compound	symmetry	method	remark	result
C6H16Cl4N2Pb	P21/c, monoclinic	r2SCAN+rVV10	-	effective electron mass in the b direction 0.39 m₀; electron effective mass along c 0.43 m₀
PbCo2(AsO4)2	R-3, rhombohedral	r2SCAN+U shifted to the HSE06 gap	-	photon energy hν at the 1 per micron onset of direct absorption 4.14 eV; calculated energy difference ΔE (absorption onset minus band gap) 0.28 eV; photon energy hν at the 10 per micron onset of direct absorption 5.11 eV; α at 589 nm (direct transitions only) 0.00 per μm; η_max of an ideal 0.5 μm thick solar cell (direct transitions only) 0.0 %
La3BiPO	P21/m, monoclinic	r2SCAN+rVV10	-	mean atoms-in-molecules (AIM) charge on La 1.66 e; mean atoms-in-molecules (AIM) charge on Bi -1.74 e; mean atoms-in-molecules (AIM) charge on P -1.86 e; mean atoms-in-molecules (AIM) charge on O -1.37 e
Ba2HoNbO6	Fm-3m, cubic	DFT-r2SCAN	-	occupation n_2p per O atom 5.1; normalized first moment of the occupied O 2p projected density of states about the VBM -1.67 eV
Y2Cu2O2TeSe	P4mm, tetragonal	DFT-r2SCAN	-	occupation n_5s per Te atom 1.7; normalized first moment of the occupied Te 5s projected density of states about the VBM -11.75 eV; occupation n_5p per Te atom 4.8; normalized first moment of the occupied Te 5p projected density of states about the VBM -3.19 eV; occupation n_4p per Se atom 4.9; normalized first moment of the occupied Se 4p projected density of states about the VBM -4.04 eV
Cs2La2CeS6	C2/m, monoclinic	r2SCAN+rVV10	-	nearest-neighbour bond length d(Ce–S) 2.73 Å; nearest-neighbour bond length d(La–S) 2.89 Å; nearest-neighbour bond length d(Cs–S) 3.52 Å
CsNaTcO4	I-4, tetragonal	r2SCAN+rVV10	-	nearest-neighbour bond length d(Tc–O) 1.76 Å; nearest-neighbour bond length d(Na–O) 2.25 Å; nearest-neighbour bond length d(Cs–O) 3.07 Å
Gd3Sn7	Cmmm	DFT-r2SCAN	metallic, and in good metals electrons carry most of the heat	Pugh's ductility index (B/G) 1.78; compressional wave velocity 3.63 km s⁻¹; shear wave velocity 2.06 km s⁻¹; average sound velocity 2.29 km s⁻¹; TD 229 K; minimal lattice thermal conductivity (k_min) 0.49 W/(m K)
La3NiPt	C2/m, monoclinic	DFT-r2SCAN	-	formation energy from the elements -0.60 eV per atom
K3HgMn2Cl9	P-3m1, trigonal	r2SCAN+U+rVV10	-	ΔE_hull 50 meV atom⁻¹; density 3.17 g cm⁻³; DFT+SOC formation energy -1.690 eV per atom
BaAg2P4	Fddd, orthorhombic	DFT-r2SCAN	-	occupation n_5p per Ba atom 6.0; EF-referenced center of mass of the occupied Ba 5p partial DOS -14.00 eV; occupation n_4d per Ag atom 9.8; EF-referenced center of mass of the occupied Ag 4d partial DOS -5.27 eV; occupation n_3p per P atom 3.9; EF-referenced center of mass of the occupied P 3p partial DOS -4.25 eV
UNi4Al	F-43m, cubic	DFT-r2SCAN	-	spontaneous magnetization 0.074 T; spin polarisation at the Fermi level -2 %
α-Na2IrO3	-	DFT-r2SCAN	-	elastic constant C11 214 GPa; elastic constant C12 93.5 GPa; elastic constant C13 59.4 GPa; elastic constant C22 213 GPa; elastic constant C23 58.8 GPa; elastic constant C33 149 GPa
GaVI4	P2/m, monoclinic	r2SCAN+U+rVV10	-	Ga 4s contribution to N(EF) in states per eV per Ga atom 0.49; Ga 4p contribution to N(EF) in states per eV per Ga atom 0.011; V 3d contribution to N(EF) in states per eV per V atom 0.17; I 5p contribution to N(EF) in states per eV per I atom 0.18
K5EuMo4O16	P2/m, monoclinic	r2SCAN shifted to the HSE06 gap	-	photon energy hν at the 1 per micron onset of direct absorption 3.39 eV; calculated energy difference ΔE (absorption onset minus band gap) 0.23 eV; photon energy hν at the 10 per micron onset of direct absorption 6.98 eV; α at 589 nm (direct transitions only) 0.00 per μm; η_max of an ideal 0.5 μm thick solar cell (direct transitions only) 2.0 %
C10H12CuN2O8S2	P21/c, monoclinic	r2SCAN+rVV10	-	elastic constant C46 0.1 GPa
C18H10N4	C2/c	DFT-HSE06	-	calculated energy band gap 3.91 eV
Ge2V2O7	C2/c, monoclinic	r2SCAN+U	-	maximum spin moment within an atomic sphere 1.45 μ_B; min E(other magnetic orders) − min E(altermagnetic orders) -1.8 meV per magnetic atom
Na2CrNpSe4	P2/m	DFT-r2SCAN	-	calculated full band gap of the gapped spin channel 2.46 eV
Ba6SbAs2P	P21/c	r2SCAN+rVV10	-	calculated energy band gap 1.05 eV
RbAgPaTe3	P21/m, monoclinic	r2SCAN+rVV10	-	mean Bader basin volume V_Bader of Rb 29.1 Å^3; mean Bader basin volume V_Bader of Ag 22.1 Å^3; mean Bader basin volume V_Bader of Pa 23.2 Å^3; mean Bader basin volume V_Bader of Te 45.6 Å^3
Rb4Y3InO8	R-3m	DFT-r2SCAN	-	electron DOS effective mass 0.38 m₀; CB effective density of states at 300 K 5.9e+18 cm⁻³; CB1–CB2 separation 0.76 eV; hole effective mass 2.8 m₀; effective hole mass for density of states calculations 7.0 m₀; VB effective density of states at 300 K 4.7e+20 cm⁻³
Sc2OSe2	Ibam	DFT-HSE06	-	calculated smallest direct band-gap energy Eg,dir 1.84 eV; calculated band gap with SOC 0.55 eV
La2NiN	Cmcm	DFT-r2SCAN	-	B0 82 GPa
C8H18N2S	P-1, triclinic	r2SCAN+SOC	-	spin splitting ΔEVB 0.00 meV; α (VB spin splitting) 0.00 eV Å; conduction-electron spin splitting 0.00 meV; conduction-band spin-splitting coefficient α 0.00 eV Å
Ca3Mg4Pd4	Immm, orthorhombic	DFT-r2SCAN	-	Ca 3d contribution to N(EF) in states per eV per Ca atom 0.32; Pd 4d contribution to N(EF) in states per eV per Pd atom 0.096
K2SrNp2O7	I4/mmm, tetragonal	r2SCAN+U	-	maximum spin moment within an atomic sphere 1.73 μ_B; average spin splitting in the highest 1 eV of occupied states 0.023 eV; average spin splitting in the lowest 1 eV of unoccupied states 0.025 eV; min E(other magnetic orders) − min E(altermagnetic orders) 0.0 meV per magnetic atom
NaSnSb	P63mc, hexagonal	DFT-HSE06	-	calculated smallest direct band-gap energy Eg,dir 0.68 eV; calculated band gap with SOC 0.00 eV
HfNbN	P4/nmm, tetragonal	DFT-r2SCAN	-	reflectance at 450 nm 32 %; reflectance at 550 nm 49 %; reflectance at 633 nm 63 %; reflectance at 650 nm 64 %
C18H16ClN3O2	P-1, triclinic	r2SCAN+rVV10	-	formation energy from the elements -0.11 eV per atom
Hf2Rh2In	P4/mbm	DFT-r2SCAN	-	ħω_p (intraband, unscreened) 3.97 eV; unscreened plasma energy (minimum over polarisation directions) 3.82 eV; lowest plasmon energy ħω_pl 13.56 eV; solar absorptance at zero transmittance 42 %; VLT (10 nm film) 27 %; energy width ΔE of the hyperbolic window 0.00 eV
NiIn10S10	Pbam	DFT-r2SCAN	-	mean Bader basin volume V_Bader of Ni 16.8 Å^3; mean Bader basin volume V_Bader of In 20.6 Å^3; mean Bader basin volume V_Bader of S 27.6 Å^3